Formula	Case	Functional	Remark	Result
gaseous Si(NsBu2)	name: (di-sec-butylamido)silicon	G0W0@ωB97X-D3(BJ)//ωB97X-D3(BJ)	not checked against measurements	vertical ionization energy from occupied level 1 (counted from the HOMO, degenerate levels as one) 6.3 eV; vertical ionization energy from occupied level 2 (counted from the HOMO, degenerate levels as one) 9.1 eV; vertical ionization energy from occupied level 3 (counted from the HOMO, degenerate levels as one) 9.5 eV; vertical ionization energy from occupied level 4 (counted from the HOMO, degenerate levels as one) 10.2 eV; vertical ionization energy from occupied level 5 (counted from the HOMO, degenerate levels as one) 11.6 eV; vertical ionization energy from occupied level 6 (counted from the HOMO, degenerate levels as one) 11.9 eV
gaseous GeH2(CF3)	name: dihydrido(trifluoromethyl)germanium	G0W0@ωB97X-D3(BJ)//ωB97X-D3(BJ)	not checked against measurements	vertical ionization energy from occupied level 1 (counted from the HOMO, degenerate levels as one) 9.5 eV; vertical ionization energy from occupied level 2 (counted from the HOMO, degenerate levels as one) 12.1 eV; vertical ionization energy from occupied level 3 (counted from the HOMO, degenerate levels as one) 12.4 eV; vertical ionization energy from occupied level 4 (counted from the HOMO, degenerate levels as one) 13.0 eV; vertical ionization energy from occupied level 5 (counted from the HOMO, degenerate levels as one) 13.4 eV; vertical ionization energy from occupied level 6 (counted from the HOMO, degenerate levels as one) 15.1 eV
gaseous SiEt(NMe2)3	name: tris(dimethylamino)(ethyl)silane	G0W0@ωB97X-D3(BJ)//ωB97X-D3(BJ)	-	vertical ionization energy from occupied level 1 (counted from the HOMO, degenerate levels as one) 7.9 eV; vertical ionization energy from occupied level 2 (counted from the HOMO, degenerate levels as one) 8.3 eV; vertical ionization energy from occupied level 3 (counted from the HOMO, degenerate levels as one) 9.0 eV; vertical ionization energy from occupied level 4 (counted from the HOMO, degenerate levels as one) 10.7 eV; vertical ionization energy from occupied level 5 (counted from the HOMO, degenerate levels as one) 12.0 eV; vertical ionization energy from occupied level 6 (counted from the HOMO, degenerate levels as one) 12.1 eV
gaseous SiBr4	name: silicon tetrabromide	G0W0@ωB97X-D3(BJ)//ωB97X-D3(BJ)	-	vertical ionization energy from occupied level 1 (counted from the HOMO, degenerate levels as one) 10.9 eV; vertical ionization energy from occupied level 2 (counted from the HOMO, degenerate levels as one) 11.6 eV; vertical ionization energy from occupied level 3 (counted from the HOMO, degenerate levels as one) 12.1 eV; vertical ionization energy from occupied level 4 (counted from the HOMO, degenerate levels as one) 14.1 eV; vertical ionization energy from occupied level 5 (counted from the HOMO, degenerate levels as one) 17.5 eV
gaseous La(SiMe3)Cl2	name: dichloro(trimethylsilyl)lanthanum	G0W0@ωB97X-D3(BJ)//ωB97X-D3(BJ)	not checked against measurements	vertical ionization energy from occupied level 1 (counted from the HOMO, degenerate levels as one) 7.8 eV; vertical ionization energy from occupied level 2 (counted from the HOMO, degenerate levels as one) 11.0 eV; vertical ionization energy from occupied level 3 (counted from the HOMO, degenerate levels as one) 11.0 eV; vertical ionization energy from occupied level 4 (counted from the HOMO, degenerate levels as one) 11.4 eV; vertical ionization energy from occupied level 5 (counted from the HOMO, degenerate levels as one) 11.5 eV; vertical ionization energy from occupied level 6 (counted from the HOMO, degenerate levels as one) 11.9 eV
gaseous MoCp2Me2	name: bis(cyclopentadienyl)dimethylmolybdenum	G0W0@ωB97X-D3(BJ)//ωB97X-D3(BJ)	not checked against measurements	vertical ionization energy from occupied level 1 (counted from the HOMO, degenerate levels as one) 6.0 eV; vertical ionization energy from occupied level 2 (counted from the HOMO, degenerate levels as one) 8.4 eV; vertical ionization energy from occupied level 3 (counted from the HOMO, degenerate levels as one) 8.8 eV; vertical ionization energy from occupied level 4 (counted from the HOMO, degenerate levels as one) 9.0 eV; vertical ionization energy from occupied level 5 (counted from the HOMO, degenerate levels as one) 9.5 eV; vertical ionization energy from occupied level 6 (counted from the HOMO, degenerate levels as one) 9.8 eV
gaseous nPrCHO	name: butanal	G0W0@ωB97X-D3(BJ)//ωB97X-D3(BJ)	-	vertical ionization energy from occupied level 1 (counted from the HOMO, degenerate levels as one) 10.2 eV; vertical ionization energy from occupied level 2 (counted from the HOMO, degenerate levels as one) 12.4 eV; vertical ionization energy from occupied level 3 (counted from the HOMO, degenerate levels as one) 12.6 eV; vertical ionization energy from occupied level 4 (counted from the HOMO, degenerate levels as one) 13.0 eV; vertical ionization energy from occupied level 5 (counted from the HOMO, degenerate levels as one) 13.3 eV; vertical ionization energy from occupied level 6 (counted from the HOMO, degenerate levels as one) 14.5 eV
gaseous WHF4	name: tetrafluorohydridotungsten	G0W0@ωB97X-D3(BJ)//ωB97X-D3(BJ)	not checked against measurements	vertical ionization energy from occupied level 1 (counted from the HOMO, degenerate levels as one) 9.4 eV; vertical ionization energy from occupied level 2 (counted from the HOMO, degenerate levels as one) 13.9 eV; vertical ionization energy from occupied level 3 (counted from the HOMO, degenerate levels as one) 14.1 eV; vertical ionization energy from occupied level 4 (counted from the HOMO, degenerate levels as one) 14.8 eV; vertical ionization energy from occupied level 5 (counted from the HOMO, degenerate levels as one) 14.9 eV; vertical ionization energy from occupied level 6 (counted from the HOMO, degenerate levels as one) 15.1 eV
gaseous OsO	name: osmium monoxide	G0W0@ωB97X-D3(BJ)//ωB97X-D3(BJ)	not checked against measurements; a ground state's spin is unsure; spin-contaminated; lacks the spin-orbit correction	vertical ionization energy from occupied level 1 (counted from the HOMO, degenerate levels as one) 8.8 eV; vertical ionization energy from occupied level 2 (counted from the HOMO, degenerate levels as one) 9.2 eV; vertical ionization energy from occupied level 3 (counted from the HOMO, degenerate levels as one) 14.6 eV; vertical ionization energy from occupied level 4 (counted from the HOMO, degenerate levels as one) 15.3 eV; vertical ionization energy from occupied level 5 (counted from the HOMO, degenerate levels as one) 29.9 eV
gaseous TiCl2(NEt2)	name: dichloro(diethylamido)titanium	G0W0@ωB97X-D3(BJ)//ωB97X-D3(BJ)	not checked against measurements	vertical ionization energy from occupied level 1 (counted from the HOMO, degenerate levels as one) 8.2 eV; vertical ionization energy from occupied level 2 (counted from the HOMO, degenerate levels as one) 9.4 eV; vertical ionization energy from occupied level 3 (counted from the HOMO, degenerate levels as one) 11.2 eV; vertical ionization energy from occupied level 4 (counted from the HOMO, degenerate levels as one) 11.4 eV; vertical ionization energy from occupied level 5 (counted from the HOMO, degenerate levels as one) 11.7 eV; vertical ionization energy from occupied level 6 (counted from the HOMO, degenerate levels as one) 12.2 eV
gaseous CrO2(NMe2)2	name: bis(dimethylamido)dioxochromium	G0W0@ωB97X-D3(BJ)//ωB97X-D3(BJ)	not checked against measurements	vertical ionization energy from occupied level 1 (counted from the HOMO, degenerate levels as one) 8.2 eV; vertical ionization energy from occupied level 2 (counted from the HOMO, degenerate levels as one) 9.8 eV; vertical ionization energy from occupied level 3 (counted from the HOMO, degenerate levels as one) 10.7 eV; vertical ionization energy from occupied level 4 (counted from the HOMO, degenerate levels as one) 11.4 eV; vertical ionization energy from occupied level 5 (counted from the HOMO, degenerate levels as one) 12.1 eV; vertical ionization energy from occupied level 6 (counted from the HOMO, degenerate levels as one) 12.2 eV
gaseous Ge(OMe)4	name: tetramethoxygermane	G0W0@ωB97X-D3(BJ)//ωB97X-D3(BJ)	-	vertical ionization energy from occupied level 1 (counted from the HOMO, degenerate levels as one) 10.9 eV; vertical ionization energy from occupied level 2 (counted from the HOMO, degenerate levels as one) 11.6 eV; vertical ionization energy from occupied level 3 (counted from the HOMO, degenerate levels as one) 12.1 eV; vertical ionization energy from occupied level 4 (counted from the HOMO, degenerate levels as one) 12.7 eV; vertical ionization energy from occupied level 5 (counted from the HOMO, degenerate levels as one) 15.0 eV; vertical ionization energy from occupied level 6 (counted from the HOMO, degenerate levels as one) 15.0 eV
gaseous GaMe(OSiMe3)	name: methyl(trimethylsiloxo)gallium	G0W0@ωB97X-D3(BJ)//ωB97X-D3(BJ)	not checked against measurements	vertical ionization energy from occupied level 1 (counted from the HOMO, degenerate levels as one) 7.7 eV; vertical ionization energy from occupied level 2 (counted from the HOMO, degenerate levels as one) 10.2 eV; vertical ionization energy from occupied level 3 (counted from the HOMO, degenerate levels as one) 10.4 eV; vertical ionization energy from occupied level 4 (counted from the HOMO, degenerate levels as one) 11.1 eV; vertical ionization energy from occupied level 5 (counted from the HOMO, degenerate levels as one) 11.7 eV; vertical ionization energy from occupied level 6 (counted from the HOMO, degenerate levels as one) 11.9 eV
gaseous AlF2	name: aluminium difluoride	G0W0@ωB97X-D3(BJ)//ωB97X-D3(BJ)	not checked against measurements	vertical ionization energy from occupied level 1 (counted from the HOMO, degenerate levels as one) 9.8 eV; vertical ionization energy from occupied level 2 (counted from the HOMO, degenerate levels as one) 15.1 eV; vertical ionization energy from occupied level 3 (counted from the HOMO, degenerate levels as one) 15.6 eV; vertical ionization energy from occupied level 4 (counted from the HOMO, degenerate levels as one) 16.2 eV; vertical ionization energy from occupied level 5 (counted from the HOMO, degenerate levels as one) 16.5 eV; vertical ionization energy from occupied level 6 (counted from the HOMO, degenerate levels as one) 17.3 eV
gaseous B(OMe)	name: methoxoboron	G0W0@ωB97X-D3(BJ)//ωB97X-D3(BJ)	-	vertical ionization energy from occupied level 1 (counted from the HOMO, degenerate levels as one) 9.4 eV; vertical ionization energy from occupied level 2 (counted from the HOMO, degenerate levels as one) 13.4 eV; vertical ionization energy from occupied level 3 (counted from the HOMO, degenerate levels as one) 13.8 eV; vertical ionization energy from occupied level 4 (counted from the HOMO, degenerate levels as one) 17.2 eV; vertical ionization energy from occupied level 5 (counted from the HOMO, degenerate levels as one) 19.1 eV
gaseous Ga(O)Me	name: methyloxogallium	G0W0@ωB97X-D3(BJ)//ωB97X-D3(BJ)	-	vertical ionization energy from occupied level 1 (counted from the HOMO, degenerate levels as one) 9.7 eV
gaseous SiF2(NiPr2)	name: (diisopropylamido)difluorosilicon	G0W0@ωB97X-D3(BJ)//ωB97X-D3(BJ)	not checked against measurements	vertical ionization energy from occupied level 1 (counted from the HOMO, degenerate levels as one) 8.2 eV; vertical ionization energy from occupied level 2 (counted from the HOMO, degenerate levels as one) 9.1 eV; vertical ionization energy from occupied level 3 (counted from the HOMO, degenerate levels as one) 9.9 eV; vertical ionization energy from occupied level 4 (counted from the HOMO, degenerate levels as one) 11.9 eV; vertical ionization energy from occupied level 5 (counted from the HOMO, degenerate levels as one) 12.4 eV; vertical ionization energy from occupied level 6 (counted from the HOMO, degenerate levels as one) 13.1 eV
gaseous SiEtF3	name: ethyltrifluorosilane	G0W0@ωB97X-D3(BJ)//ωB97X-D3(BJ)	-	vertical ionization energy from occupied level 1 (counted from the HOMO, degenerate levels as one) 12.3 eV; vertical ionization energy from occupied level 2 (counted from the HOMO, degenerate levels as one) 13.5 eV; vertical ionization energy from occupied level 3 (counted from the HOMO, degenerate levels as one) 13.9 eV; vertical ionization energy from occupied level 4 (counted from the HOMO, degenerate levels as one) 15.4 eV; vertical ionization energy from occupied level 5 (counted from the HOMO, degenerate levels as one) 15.5 eV; vertical ionization energy from occupied level 6 (counted from the HOMO, degenerate levels as one) 15.7 eV
gaseous AlH2(SiMe3)	name: dihydrido(trimethylsilyl)aluminium	G0W0@ωB97X-D3(BJ)//ωB97X-D3(BJ)	-	vertical ionization energy from occupied level 1 (counted from the HOMO, degenerate levels as one) 9.1 eV
gaseous Mn(CF3)(CO)5	name: pentacarbonyl(trifluoromethyl)manganese	G0W0@ωB97X-D3(BJ)//ωB97X-D3(BJ)	not checked against measurements	vertical ionization energy from occupied level 1 (counted from the HOMO, degenerate levels as one) 9.1 eV; vertical ionization energy from occupied level 2 (counted from the HOMO, degenerate levels as one) 9.5 eV; vertical ionization energy from occupied level 3 (counted from the HOMO, degenerate levels as one) 10.5 eV; vertical ionization energy from occupied level 4 (counted from the HOMO, degenerate levels as one) 14.3 eV; vertical ionization energy from occupied level 5 (counted from the HOMO, degenerate levels as one) 14.5 eV; vertical ionization energy from occupied level 6 (counted from the HOMO, degenerate levels as one) 15.3 eV
gaseous Te(SiMe3)Cl	name: chloro(trimethylsilyl)tellurium	G0W0@ωB97X-D3(BJ)//ωB97X-D3(BJ)	-	vertical ionization energy from occupied level 1 (counted from the HOMO, degenerate levels as one) 8.1 eV
gaseous RuCl2	name: ruthenium dichloride	G0W0@ωB97X-D3(BJ)//ωB97X-D3(BJ)	not checked against measurements	vertical ionization energy from occupied level 1 (counted from the HOMO, degenerate levels as one) 10.2 eV; vertical ionization energy from occupied level 2 (counted from the HOMO, degenerate levels as one) 10.5 eV; vertical ionization energy from occupied level 3 (counted from the HOMO, degenerate levels as one) 10.6 eV; vertical ionization energy from occupied level 4 (counted from the HOMO, degenerate levels as one) 11.5 eV; vertical ionization energy from occupied level 5 (counted from the HOMO, degenerate levels as one) 12.1 eV; vertical ionization energy from occupied level 6 (counted from the HOMO, degenerate levels as one) 12.1 eV
gaseous AlCl(OSiMe3)	name: chloro(trimethylsiloxo)aluminium	G0W0@ωB97X-D3(BJ)//ωB97X-D3(BJ)	not checked against measurements	vertical ionization energy from occupied level 1 (counted from the HOMO, degenerate levels as one) 8.8 eV; vertical ionization energy from occupied level 2 (counted from the HOMO, degenerate levels as one) 10.6 eV; vertical ionization energy from occupied level 3 (counted from the HOMO, degenerate levels as one) 12.0 eV; vertical ionization energy from occupied level 4 (counted from the HOMO, degenerate levels as one) 12.7 eV; vertical ionization energy from occupied level 5 (counted from the HOMO, degenerate levels as one) 13.3 eV; vertical ionization energy from occupied level 6 (counted from the HOMO, degenerate levels as one) 13.7 eV
gaseous CHFBrI	name: bromofluoroiodomethane	G0W0@ωB97X-D3(BJ)//ωB97X-D3(BJ)	-	vertical ionization energy from occupied level 1 (counted from the HOMO, degenerate levels as one) 10.1 eV; vertical ionization energy from occupied level 2 (counted from the HOMO, degenerate levels as one) 10.3 eV; vertical ionization energy from occupied level 3 (counted from the HOMO, degenerate levels as one) 11.1 eV; vertical ionization energy from occupied level 4 (counted from the HOMO, degenerate levels as one) 11.5 eV; vertical ionization energy from occupied level 5 (counted from the HOMO, degenerate levels as one) 12.9 eV; vertical ionization energy from occupied level 6 (counted from the HOMO, degenerate levels as one) 13.9 eV